When dissociative electron attachment to gas-phase H3PO4 yielding H⁻ and HOPO2OH (parent molecule: phosphoric acid) is calculated with r2SCAN-D4//ωB97X-D3(BJ) (remark: not checked against measurements), the minimum energy thermochemically required for the reaction at 0 K is 3.72 eV.

When a C atom (in C9H17HfN2; bonded to H, 2 C and Hf; one of 5 alike) of the adsorbed product of the step Si-H* + HfCp(NMe2)3 → Si-Hf(C5H5)(NMe2)2* + HNMe2 on H-covered Si(100)-p(2×1) with all dimers doubly occupied (one H per dimer Si) (coverage 0.85 per nm²) is calculated with r2SCAN+rVV10 (remark: the product may have lower forms), the C-H bond distance is 1.08 Å, the smallest bond length d(C–C) is 1.41 Å, the largest bond length d(C–C) is 1.42 Å, the C-Hf bond distance is 2.52 Å and the height above the topmost non-hydrogen atom of the adsorbate-free surface is 2.7 Å.

When SiMe2(NMe2)2 adsorbed on hydroxylated anatase TiO2(001), with 4.7 terminal OH per nm² (coverage 0.78 per nm², intact) is calculated with r2SCAN+rVV10 (remark: not checked against measurements; the real surface's reconstruction is left out; at best metastable, as a reacted form is lower in r2SCAN+rVV10), the Ead (negative values indicate attraction to the surface) is -0.97 eV.

When MoCp adsorbed on Mo/N-terminated β-Mo2N(001) is calculated with optB88-vdW//rev-vdW-DF2 (remark: the same calculation in rev-vdW-DF2 missed its lab check), the formation energy w.r.t. Mo(s) + CH4(g) + H2(g) is 4.99 eV.

We ran HSE06-D3(BJ)//r2SCAN+rVV10 on the etch step (*O)3Zr(OH) + HF(g) + H2O(g) → (*O)3ZrF + H2O(g) + H2O(g) (HF replacing OH, with H2O as the proton's relay; Zr in place of the reacting Si atom) on single-silanol-terminated (101) surface of α-cristobalite SiO2 with a hydroxyl density of 4.9 nm⁻² (1.63 nm² cell) (remark: not checked against measurements) and found that its energy of the separated products relative to the separated reactants is -0.51 eV, its ΔE (separated reactants → adsorbed products) is -1.58 eV and its energy cost of releasing both volatile products from the surface into the gas phase is 1.07 eV.

We ran r2SCAN on an In atom (bonded to 5 O; 2.76 Å from the defect) at interstitial H (charge -1; as a hydroxyl; nearest metals Ga at 2.4 Å, In at 2.7 Å, In at 2.8 Å, Ga at 3.1 Å and Zn at 3.4 Å) in amorphous InGaZnO_x (In/Ga/Zn molar ratio 1/3/2) (remark: such values missed their lab check, which had only other elements; a learned potential made the glass; metals trap two of the electrons, and in HSE06 such forms are almost never as stable as charge +1; the sign means little, as η is near 1) and found that its C_Q(¹¹⁵In) is 137 MHz and its electric-field-gradient (EFG) asymmetry η is 0.95.

We ran PBEsol on r2SCAN geometries on Al substituting for In at the (110) antiphase boundary in InAs (indium arsenide) (F-43m, No. 216) (after sliding sideways from the ideal structure, charge 0) (remark: not checked against measurements; the reference site may not be converged) and found that its E_seg at the site nearest the fault plane, negative for binding is 0.191 eV and its ΔE_seg (most favorable site near the fault, negative = segregation favored) is 0.052 eV.

When the aqueous reaction H2O2 + SiF2(OH)(SiH3) → H2O + SiF2(OH)(OSiH3) (undissociated molecules at 1 mol/L in pure water, no explicit solvent) is calculated with r2SCAN-D4/SMD//B3LYP-D4 (remark: checked against only a few measurements), the reaction Gibbs energy ΔrG at 25 °C is -530.3 kJ/mol.

We ran B2GP-PLYP-D3(BJ)//ωB97X-D3(BJ) on gaseous GeMe2I2 (name: diiododimethylgermane) (remark: not checked against measurements) and found that its vertical ionization potential is 8.98 eV, its adiabatic ionization energy (rearranged cation) is 8.65 eV and its adiabatic electron affinity EA_ad is 1.18 eV.

When La-Nb co-doped m-ZrO2 (P21/c), 6.25 cat% La and 6.25 cat% Nb (stress-free, one quasi-random Zr28La2Nb2O64 cell) is calculated with r2SCAN (remark: not checked against measurements), the total energy relative to the ferroelectric orthorhombic phase (Pca21) is -30.4 meV per formula unit.

We ran LAK on intermetallic MgPd2 (Pnma, No. 62) (r2SCAN structure, axes b < a < c) and found that its average carrier speed at the Fermi level is 8.61 ×10⁵ m/s.

We ran HSE06 ΔSCF on r2SCAN+rVV10 geometries on a Cl atom (bonded to Ge of the surface) of the adsorbed product of the step MoO2Cl2 → MoO2Cl* + Cl* on clean (100) surface of germanium with p(2×2) ordering of buckled dimers (coverage 0.78 per nm²) (remark: its lab check passed, but had no case like this; the product may have lower forms) and found that its Cl 2p3/2 core ionization energy (relative to the vacuum level of the surface with no adsorbate, calibrated using one experimental peak) is 202.97 eV.

We ran r2SCAN on r2SCAN+rVV10 geometries on a C atom (bonded to 3 H and N; C-N 1.45 Å; one of 3 alike) of intact adsorbed Al(NMe2)3 on 0.25 ML O(hcp)/Ru(0001)-(2×2) (coverage 0.99 per nm²) and found that its ground-state QTAIM charge of C is 0.36 e, its final-state partial charge on C from Bader analysis, including the charge of the core hole is -0.73 e and its increase in the adsorbate's Bader electron population with the core hole (an overestimate of the charge transfer) is 0.53.

We ran r2SCAN+rVV10//rev-vdW-DF2 on solid Er(C11H20NO2)3 (C11H20NO2 has SMILES COCCN=C(C)C=C([O-])C(C)(C)C) (molecular crystal, space group P-1, 2 formula units per primitive cell) (remark: the same calculation in rev-vdW-DF2 missed its lab check on differences between like compounds) and found that its sublimation energy excluding zero-point and thermal contributions is 193.6 kJ/mol and its enthalpy of sublimation at 298 K, estimated as the static sublimation energy minus 2RT is 188.7 kJ/mol.

We ran LAK on r2SCAN geometries on an O atom (bonded to 1 Ga and 2 Zn at 1.81 to 1.96 Å) in amorphous Ga-Zn oxide (Ga:Zn = 1:5) (defect-free, quenched sample 1) (remark: such values missed their lab check; a learned potential made the glass; the sign means little, as η is near 1) and found that its ¹⁷O C_Q is -4.29 MHz.

When a surface Mo atom (bonded to 10 Mo, and to C and In of the adsorbate; level with the adsorbate-free surface's top heavy atom) beside the adsorbed product of the step InMe3 → InMe2* + Me* on clean Mo(110) surface (coverage 0.89 per nm²) is calculated with r2SCAN+rVV10 (remark: the product may have lower forms), the smallest bond length d(Mo–Mo) is 2.64 Å, the largest bond length d(Mo–Mo) is 3.29 Å, the bond length between surface Mo and adsorbate C is 2.45 Å and the bond length between surface Mo and adsorbate In is 3.02 Å.

When an In atom (bonded to 5 O; 3.99 Å from the defect) at an O vacancy (charge 0; the missing O was bonded to 1 In, 1 Ga and 2 Zn; nearest metals In at 1.9 Å, Zn at 2.0 Å, Zn at 2.2 Å, Ga at 2.3 Å and Zn at 3.6 Å) in InGaZnO4 (amorphous, low density, 5.53 g/cm³) is calculated with r2SCAN (remark: not checked against measurements; a learned potential made the glass; with the core hole its sign may differ), the In 1s BE shift (initial state only) vs. mean In BE of the defect-free film is -0.06 eV and the In 1s binding energy shift without final-state effects, relative to the same atom in the absence of the defect is 0.33 eV.

We ran PBE0-D3(BJ) on r2SCAN+rVV10 geometries on one NO molecule in organosilicate glass (SiCOH) with CH2 as a quarter of its bridges (modelled as Si32C16O48H32) (remark: not checked against measurements; the glass is a bond-switching model; the search can miss sites where the gas takes an electron or reacts; in some cells a lower site may be missing) and found that its solution energy at the most stable site (relative to the free gas, negative if bound, median of 5 cells) is -0.28 eV.

We ran LAK on r2SCAN geometries on rhombohedral InGaZnO4 (R3m) with H substituting for 6.25% of the O (3.1×10²¹ dopants per cm³) (crystal with Ga and Zn in separate layers, periodic array of neutral dopants, site beside 1 Ga and 3 Zn, at the undoped r2SCAN lattice, no spin-orbit coupling) (remark: not checked against measurements) and found that its height of the Fermi level above the conduction band bottom for rigid-band doping of the pure crystal to the same free-electron density is 1.952 eV and its g(EF) of the undoped host in the rigid-band model at equal electron concentration is 3.4e+21 per eV per cm³.

When the gas-phase dissociative ionization e⁻ + Co(CO)2(NO)(CNMe) → Co(CO)2(CNMe)⁺ + NO + 2 e⁻ (CNMe: methyl isocyanide) is calculated with ωB97M-V//ωB97X-D3(BJ) (remark: not checked against measurements; far from the other functionals; spin-contaminated), the minimum energy thermochemically required for the reaction at 0 K is 7.46 eV.

We ran PW6B95-D3(BJ)//ωB97X-D3(BJ) on the bimolecular gas-phase abstraction step H + AlF3 → AlF2 + HF (remark: the same calculation in ωB97M-V missed its lab check on activation energies; the saddle lies below the separated products) and found that its enthalpy of activation at 298 K (doublet pathway, from separated reactants) is 70.1 kJ/mol.

We ran ωB97X-D3(BJ) on the addition MoO2Br2(g) + Si2H6(g) → MoO(SiH3O)(SiH3)Br2(g) and found that its entropy of reaction at 298 K and 1 bar is -154.1 J/(mol K) and its ZPE contribution to the enthalpy of reaction is 9.1 kJ/mol.

We ran HSE06-D3(BJ)//r2SCAN+rVV10 on the reaction O-H* + AlMe2(OiPr) → O-AlMe(OiPr)* + CH4 (first ligand exchange) on hydroxylated monoclinic HfO2(001), with 7.6 bridging OH per nm² (1.06 nm² cell) (remark: r2SCAN+rVV10 missed its lab check on barriers) and found that its activation energy from the adsorbed state is 0.82 eV, its ΔETS (vs. separated reactants) is -2.12 eV and its reverse barrier from the adsorbed products is 0.86 eV.

We ran a collision-limit estimate on CCSD(T)//PBE0-D3(BJ) on the gas-phase reaction V(NtBu)Me3 → V(NtBu)Me2 + Me (remark: not checked against measurements) and found that its log10 of an upper bound on the high-pressure rate constant in s⁻¹ at 200 °C is -9.4, its log10 of an upper bound on the high-pressure rate constant in s⁻¹ at 300 °C is -4.5 and its log10 of an upper bound on the high-pressure rate constant in s⁻¹ at 400 °C is -1.1.